At the BEEF-vdW level, a neutral gold vacancy in tetragonal AuBaGeIn$_2$ [I4mm] (pure-element reservoirs, 25-atom supercell) (remark: doubtful: it includes the strain energy of another functional's geometry) shows a defect formation energy of 1.04 eV.
According to HSE06, monoclinic Ag$_3$Al$_3$Co$_2$(010) surface [Cm] (d$_{slab}$ = 5.7 Å) has a calculated E$_{gap}$ of 0.00 eV.
At the r2SCAN level, a ruthenium-for-iron substitution in tetragonal FeNi$_6$Rh [P4/mmm] (1 in every 4 substituted) shows a mean density of states in a window of roughly ±0.4 eV centred on E$_F$ of 1.014 states/eV per atom, a spin polarization near the Fermi level of -64.48 %, a net spin magnetic moment per cell of 33.3 μ_B and a largest on-site spin moment of 3.163 μ_B.
At the r2SCAN+rVV10 level, A15 iron(001) surface (d$_{slab}$ = 11.6 Å) shows a WF of 3.84 eV. In the lab, Fe (Im-3m) shows a work function of 4.4 eV ((001) face, approximate value).
At the vdW-DF2 level, a neutral carbon interstitial defect in trigonal P$_2$Pd$_2$Zr [P$\bar{3}$m1] (supercell of 30 atoms) shows a mean density of states in a window of roughly ±0.4 eV centred on E$_F$ of 0.531 states/eV per atom.
According to HSE06, monoclinic CaPb$_2$S$_4$Sn [P2/m] has a formation enthalpy of -0.92 eV per atom.
According to r2SCAN, orthorhombic AuInSr(100) surface [Pnma] (d$_{slab}$ = 15.3 Å) has an E$_{surf}$ of 0.86 J m-2.
At the PBEsol level, an iridium-for-niobium substitution in wolframite-type scandium niobate [P2/c] (1 in every 4 substituted) shows a net spin magnetic moment per cell of 2 μ_B and a largest on-site spin moment of 0.866 μ_B.
At the r2SCAN+SOC level, hexagonal AgLuSn(10$\bar{1}$0) surface [P6$_3$mc] (d$_{slab}$ = 8.0 Å) shows a WF of 4.49 eV.
At the r2SCAN level, the (001) surface of Pd3Ag2S [P4132] (7.2 Å film) shows a mean NN distance of 2.441 Å, a film thickness measured between the outermost atomic centers of 5.919 Å and a shortest interatomic distance of 2.254 Å.
At the HSE06 level, a silicon-for-aluminum substitution in cubic AlMgRhZr [F$\bar{4}$3m] (1 in every 8 substituted) (remark: doubtful: it includes the strain energy of another functional's geometry) shows a substitution energy of 0.83 eV.
According to HSE12s, monoclinic Cu$_3$Pd$_3$TiY [Pm] has a cell volume per atom of 15.5 Å^3/atom.